Simulation summary

Pb2TiSnO6 [Fm-3m] by PBE → CBM effective mass 0.29 mₑ